AgLuS2 (#166), using the KLuS2 cell parameters | revTPSS | directionally averaged hole effective mass (harmonic mean) 0.413 m_e
VHf2NbC4 (#47) | PBEsol | calculated bandgap energy 0.00 eV
InAl2Sb3 (#8), Cm chemical order, 44% hetero-pairs | PBE | V/N 32.2 Å³/atom
L12 LuGa3 | WC | mean density of states in a window of roughly ±0.2 eV centred on EF 0.378 states/eV per atom | average band velocity magnitude at EF 7.937 10⁵ m/s